Calculated properties

When an ordered monolayer of the carboxylic acid C13H10O2 (R-COOH → RCOO* + ½ H2, R = biphenyl-4-yl) on bare (100)-oriented TiN surface (3.2 molecules per nm², 2 per cell) is calculated with BEEF-vdW on rev-vdW-DF2 geometries (remark: not checked against measurements), the energy change per molecule on reaction of the gas with the uncoated surface (negative if energy is released) is -2.50 eV and the surface work function prior to functionalisation is 3.15 eV.

When an ordered monolayer of the sulfonic acid C8H18O3S (R-SO3H → RSO3* + H*, R = octyl, H* on a surface anion) on adsorbate-free monoclinic HfO$_2$($\bar{1}$11) surface (2.29 molecules per nm², 1 per cell) is calculated with BEEF-vdW on rev-vdW-DF2 geometries (remark: not checked against measurements), the energy change per molecule on reaction of the gas with the uncoated surface (negative if energy is released) is -3.18 eV.

We ran r2SCAN+rVV10 on rev-vdW-DF2 geometries on an ordered monolayer of the sulfonic acid C8H18O3S (R-SO3H → RSO3* + ½ H2, R = octyl) on clean Ru(0001) (3.17 molecules per nm², 1 per cell) (remark: not checked against measurements) and found that its energy change per molecule on reaction of the gas with the uncoated surface (negative if energy is released) is -2.57 eV and its surface work function prior to functionalisation is 5.17 eV.

We ran rev-vdW-DF2 on an ordered monolayer of the thiol C12H10S (R-SH → RS* + ½ H2, R = biphenyl-4-yl) on clean Pt(111) (3.75 molecules per nm², 1 per cell) (remark: not checked against measurements) and found that its energy change per molecule on reaction of the gas with the uncoated surface (negative if energy is released) is -2.12 eV, its areal reaction energy ΔE/A (uncoated surface and gas as reference, ΔE < 0 favorable) is -8.0 eV/nm² and its surface work function prior to functionalisation is 5.97 eV.

When an ordered monolayer of the amine C4H11N (R-NH2 → RNH2*, R = butyl) on bare Mo(110) (3.58 molecules per nm², 1 per cell) is calculated with r2SCAN+rVV10 on rev-vdW-DF2 geometries (remark: not checked against measurements), the energy change per molecule on reaction of the gas with the uncoated surface (negative if energy is released) is -1.47 eV and the surface work function prior to functionalisation is 4.76 eV.

When an ordered monolayer of the amine C18H39N (R-NH2 → RNH2*, R = octadecyl) on clean W(110) (4.04 molecules per nm², 2 per cell) is calculated with optB88-vdW on rev-vdW-DF2 geometries (remark: not checked against measurements), the energy change per molecule on reaction of the gas with the uncoated surface (negative if energy is released) is -3.22 eV.

We ran rev-vdW-DF2 on an ordered monolayer of the phosphonic acid C8H19O3P (R-PO(OH)2 → RPO3* + H2, R = octyl) on clean Au(111) (4.58 molecules per nm², 1 per cell) (remark: not checked against measurements; without the herringbone reconstruction) and found that its energy change per molecule on reaction of the gas with the uncoated surface (negative if energy is released) is 0.69 eV, its areal reaction energy ΔE/A (uncoated surface and gas as reference, ΔE < 0 favorable) is 3.1 eV/nm² and its surface work function prior to functionalisation is 5.44 eV.

When an ordered monolayer of the phosphonic acid C11H25O3P (R-PO(OH)2 → RPO3H* + H*, R = undecyl, H* on a surface anion) on adsorbate-free monoclinic WO$_3$(001) surface (1.84 molecules per nm², 1 per cell) is calculated with optB88-vdW on rev-vdW-DF2 geometries (remark: not checked against measurements; protons moved, so the layer isn't quite the equation's product), the energy change per molecule on reaction of the gas with the uncoated surface (negative if energy is released) is -3.20 eV.

When an ordered monolayer of the carboxylic acid C11H5F17O2 (R-COOH → RCOO* + H*, R = 1H,1H,2H,2H-perfluorodecyl, H* on a surface anion) on clean (101) facet of anatase-phase TiO$_2$ (2.58 molecules per nm², 1 per cell) is calculated with r2SCAN+rVV10 on rev-vdW-DF2 geometries (remark: not checked against measurements), the energy change per molecule on reaction of the gas with the uncoated surface (negative if energy is released) is -2.33 eV.

We ran BEEF-vdW on rev-vdW-DF2 geometries on an ordered monolayer of the alkyne C12H5F17 (R-C≡CH → RCC* + ½ H2, R = 1H,1H,2H,2H-perfluorodecyl) on clean Cu(111) (3.04 molecules per nm², 1 per cell) (remark: not checked against measurements) and found that its energy change per molecule on reaction of the gas with the uncoated surface (negative if energy is released) is -1.01 eV and its surface work function prior to functionalisation is 4.98 eV.

We ran BEEF-vdW on rev-vdW-DF2 geometries on an ordered monolayer of the alkyne C20H38 (Si-H* + R-C≡CH → Si-CH=CHR*, R = octadecyl) on Si(111), with one H on each top Si atom (3.91 molecules per nm², 2 per cell) (remark: not checked against measurements) and found that its energy change per molecule on reaction of the gas with the uncoated surface (negative if energy is released) is -3.07 eV.

We ran optB88-vdW on rev-vdW-DF2 geometries on an ordered monolayer of the aminosilane C12H29NSi (O-H* + R-SiMe2(NMe2) → O-SiMe2R* + HNMe2, R = octyl) on α-quartz SiO2(0001) with 9.7 geminal silanols per nm² (3.25 molecules per nm², 2 per cell) (remark: not checked against measurements) and found that its energy change per molecule on reaction of the gas with the uncoated surface (negative if energy is released) is -1.07 eV.

We ran optB88-vdW on rev-vdW-DF2 geometries on an ordered monolayer of the carboxylic acid C13H26O2 (R-COOH → RCOO* + ½ H2, R = dodecyl) on clean Ag(111) (4.63 molecules per nm², 1 per cell) (remark: not checked against measurements) and found that its energy change per molecule on reaction of the gas with the uncoated surface (negative if energy is released) is -1.67 eV.

We ran r2SCAN+rVV10 on rev-vdW-DF2 geometries on an ordered monolayer of the amine C10H6F17N (R-NH2 → RNH2*, R = 1H,1H,2H,2H-perfluorodecyl) on alpha-phase Al$_2$O$_3$ with a clean exposed (0001) plane (3.41 molecules per nm², 2 per cell) (remark: not checked against measurements) and found that its energy change per molecule on reaction of the gas with the uncoated surface (negative if energy is released) is -2.66 eV.

When an ordered monolayer of the silanetriol C11H26O4Si (O-H* + R-Si(OH)3 → O-Si(OH)2R* + H2O, R = 11-hydroxyundecyl) on β-Si$_3$N$_4$(0001) (6.0 OH/nm², 6.0 NH/nm²) (2 molecules per nm², 1 per cell) is calculated with optB88-vdW on rev-vdW-DF2 geometries (remark: not checked against measurements; the silanes aren't cross-linked), the energy change per molecule on reaction of the gas with the uncoated surface (negative if energy is released) is -2.01 eV.

We ran rev-vdW-DF2 on an ordered monolayer of the thiol C11H24S (R-SH → RS* + H*, R = undecyl, H* on a surface anion) on adsorbate-free monoclinic ZrO$_2$($\bar{1}$11) surface (4.51 molecules per nm², 2 per cell) (remark: not checked against measurements; protons moved, so the layer isn't quite the equation's product) and found that its energy change per molecule on reaction of the gas with the uncoated surface (negative if energy is released) is -1.94 eV and its areal reaction energy ΔE/A (uncoated surface and gas as reference, ΔE < 0 favorable) is -8.8 eV/nm².

When an ordered monolayer of the carboxylic acid C13H26O2 (R-COOH → RCOO* + ½ H2, R = dodecyl) on clean Co(0001) (3.81 molecules per nm², 1 per cell) is calculated with BEEF-vdW on rev-vdW-DF2 geometries (remark: not checked against measurements), the energy change per molecule on reaction of the gas with the uncoated surface (negative if energy is released) is -1.61 eV and the surface work function prior to functionalisation is 5.14 eV.

When an ordered monolayer of the thiol C12H26S (R-SH → RS* + H*, R = dodecyl, H* on a surface anion) on bare (10$\bar{1}$0)-oriented AlN surface (4.32 molecules per nm², 2 per cell) is calculated with rev-vdW-DF2 (remark: not checked against measurements), the energy change per molecule on reaction of the gas with the uncoated surface (negative if energy is released) is -3.90 eV and the areal reaction energy ΔE/A (uncoated surface and gas as reference, ΔE < 0 favorable) is -16.8 eV/nm².

When an ordered monolayer of the thiol C10H5F17S (R-SH → RS* + H*, R = 1H,1H,2H,2H-perfluorodecyl, H* on a surface anion) on bare Cu2O(111) (1.61 molecules per nm², 1 per cell) is calculated with optB88-vdW on rev-vdW-DF2 geometries (remark: not checked against measurements; a non-stoichiometric surface may be more stable; includes a rearrangement of the surface), the energy change per molecule on reaction of the gas with the uncoated surface (negative if energy is released) is -3.04 eV.